When Li2CaMgAl2N4 (P-1, No. 2) is calculated with r2SCAN meta-GGA, the density is 2.91 g/cm³, the energy above competing phases is 34 meV/atom and the cohesive energy is 4.48 eV/atom. We ran r2SCAN meta-GGA on Co12Zn3InN3 (R3m, No. 160) and found that its largest atomic moment is 1.54 μB, its magnetisation is 0.88 T, its size of the spin polarisation at Fermi level is 43 % and its lead of parallel spins over the best other order is 10 meV per magnetic atom. When delafossite CuInO2 is calculated with r2SCAN meta-GGA, the density is 6.39 g/cm³, the energy above competing phases is 21 meV/atom and the cohesive energy is 4.32 eV/atom. When RuPdZnIn (F-43m) is calculated with r2SCAN+rVV10, the magnetic moment is 0.00 μB per atom. We ran r2SCAN+D4 on Zn2NCl (P-3m1) and found that its formation energy is -0.54 eV per atom. When the (103) face of MgCdZn2S4 (I-42m, No. 121) is calculated with r2SCAN meta-GGA, the surface energy is 0.70 J/m². We ran r2SCAN meta-GGA on Fe5Ge4 (I4/m, No. 87) and found that its volume is 13.6 Å³ per atom. When Y7Ni22 (Fm-3m, No. 225) is calculated with r2SCAN meta-GGA, the volume is 14.4 Å³ per atom.